DFT results

Within r2SCAN+rVV10 with HSE06 band edges, a chromium-on-gallium substitution (CrGa) in ordered Ga0.5Al0.5Sb (#115) (ordered structure, atoms exchanged with the bulk elements) (remark: not checked against measurements) is found to have a formation energy with Fermi level in mid gap of 1.70 eV and a most stable charge with Fermi level in mid gap of 0.00 e.